Simulation summary

formula  system  theory  remark  result
InGaZnO$_4$ (amorphous, quench rate = 270 K/ps)  In atom (bonded to 6 O at 2.16 to 2.23 Å), pristine structure from quench run 1  r2SCAN with semicore states  such values missed their lab check, which had only other elements; a learned potential made the glass  quadrupole coupling C_Q of ¹¹⁵In 183 MHz
reaction [Pb(H$_2$O)$_6$]²⁺ + C$_3$H$_4$N$_2$ ⇌ [Pb(C$_3$H$_4$N$_2$)(H$_2$O)$_4$]²⁺ + 2 H$_2$O in aqueous solution  ligand, in any protonation state: pyrazole  DLPNO-CCSD(T)/CBS//B3LYP-D4 plus ωB97M-V/SMD solvation with no outer waters  the same calculation in ωB97M-V/SMD missed its lab check; the method's mean absolute error on like measurements is 9.5 log units  log10 of the binding constant at 25 °C 0.7